[MACE-MPA-0 (machine-learned potential)] Ag₂CdGeS₃Se in Cm: modulus of rigidity (Hill average) = 13.80 GPa, aggregate Young's modulus Y (VRH) = 37.81 GPa, Poisson's ratio ν_H in the Hill approximation = 0.370, polycrystalline longitudinal sound velocity = 3.718 km s⁻¹, aggregate shear-wave velocity V_S = 1.687 km s⁻¹, Debye temperature from elastic constants = 194.5 K
[EAM (force field)] PtPd₂Cu₆ in C2/m: modulus of rigidity (Hill average) = 38.99 GPa, aggregate Young's modulus Y (VRH) = 106.1 GPa, Poisson's ratio ν_H in the Hill approximation = 0.360, polycrystalline longitudinal sound velocity = 3.928 km s⁻¹, aggregate shear-wave velocity V_S = 1.836 km s⁻¹, Debye temperature from elastic constants = 264.5 K
[MACE-MPA-0 (machine-learned potential)] ordered Mg₀.₂₅Hg₀.₇₅S in P-43m: modulus of rigidity (Hill average) = 16.16 GPa, aggregate Young's modulus Y (VRH) = 43.75 GPa, c11 = 60.78 GPa, c12 = 44.47 GPa, c44 = 25.47 GPa, Poisson's ratio ν_H in the Hill approximation = 0.354
[PET-OMat-S (machine-learned potential)] In₂ScPd₃ in P4/mmm: modulus of rigidity (Hill average) = 29.70 GPa, aggregate Young's modulus Y (VRH) = 81.35 GPa, c11 = 120.1 GPa, c12 = 100.6 GPa, c13 = 88.31 GPa, c33 = 141.7 GPa
[DFT-PBEsol] CuSn₂ in Fm-3m, with the lattice vectors of IrSn₂: modulus of rigidity (Hill average) = 12.84 GPa, aggregate Young's modulus Y (VRH) = 36.61 GPa, c11 = 127.1 GPa, c12 = 58.84 GPa, c44 = 5.74 GPa, Poisson's ratio ν_H in the Hill approximation = 0.425
[MACE-MPA-0 (machine-learned potential)] Pd₂AuIn in P4/mmm: modulus of rigidity (Hill average) = 45.13 GPa, aggregate Young's modulus Y (VRH) = 121.6 GPa, c11 = 185.2 GPa, c12 = 99.85 GPa, c13 = 117.5 GPa, c33 = 158.4 GPa
[hybrid DFT (HSE06)] MnRu₃Ga₄ in P4/mmm (remark: doubtful): modulus of rigidity (Hill average) = 77.24 GPa, aggregate Young's modulus Y (VRH) = 200.0 GPa, c11 = 270.5 GPa, c12 = 114.5 GPa, c13 = 116.1 GPa, c33 = 231.1 GPa
[PET-OMat-S (machine-learned potential)] Pt₃PdNi₄ in Pmm2: modulus of rigidity (Hill average) = 70.38 GPa, aggregate Young's modulus Y (VRH) = 189.6 GPa, Poisson's ratio ν_H in the Hill approximation = 0.347, polycrystalline longitudinal sound velocity = 4.561 km s⁻¹, aggregate shear-wave velocity V_S = 2.210 km s⁻¹, Debye temperature from elastic constants = 311.7 K
[SevenNet-0 (machine-learned potential)] ordered K₀.₅Li₀.₅NbSe₃ in R3: modulus of rigidity (Hill average) = 6.23 GPa, aggregate Young's modulus Y (VRH) = 16.47 GPa, c11 = 33.03 GPa, c12 = 12.94 GPa, c13 = 7.60 GPa, c33 = 21.14 GPa
[PET-OMat-S (machine-learned potential)] Co3Zn2Ge in P-3m1: modulus of rigidity (Hill average) = 76.45 GPa, aggregate Young's modulus Y (VRH) = 199.5 GPa, c11 = 293.2 GPa, c12 = 125.8 GPa, c13 = 96.47 GPa, c33 = 311.1 GPa
[PET-OMat-S (machine-learned potential)] Zr5Co in Cmmm: modulus of rigidity (Hill average) = 29.82 GPa, aggregate Young's modulus Y (VRH) = 80.91 GPa, Poisson's ratio ν_H in the Hill approximation = 0.357, polycrystalline longitudinal sound velocity = 4.427 km s⁻¹, aggregate shear-wave velocity V_S = 2.090 km s⁻¹, Debye temperature from elastic constants = 254.3 K
[PET-OMat-S (machine-learned potential)] Fe4Rh in I4/m: modulus of rigidity (Hill average) = 79.35 GPa, aggregate Young's modulus Y (VRH) = 203.2 GPa, c11 = 255.2 GPa, c12 = 87.14 GPa, c13 = 119.0 GPa, c33 = 226.5 GPa